Simulation summary

an N dangling bond (backed by two Al and one Ga) with added F near the interface of Si3N4 on the polar faces of Al0.25Ga0.75N (1.0 Å into the Al0.25Ga0.75N from interface 2, the N face, (000-1), of Al0.25Ga0.75N against Si3N4) was studied in HISS (remark: one site in one model; the site was built around H, so may be tight; a lower structure may be missing; the passivant doesn't stay bonded at the defect; the defect moves or rebonds away from this site; its depth differs with its charge; not checked against measurements), where its energy released on binding a free F atom, with the defect in charge state -1 both before and after equals 2.88 eV, its binding energy relative to an isolated F atom with the Fermi level at midgap of Al0.25Ga0.75N (positive = bound) equals 2.88 eV and its fluorine binding energy referenced to the isolated atom in the n-type limit (Fermi energy at the CBM of Al0.25Ga0.75N, positive if favorable) equals 4.97 eV.

Cl randomly substituted for Co in cobalt silicide (CoSi2) (Fm-3m) (Co-site fraction 36%, overall site fraction 12.1/100) was studied in r²SCAN on PBEsol geometries (remark: the lattice partly rebuilt itself on relaxing; a cell changed shape, which a film might not allow; not fully relaxed), where its N(EF) equals 0.23 states/(eV atom).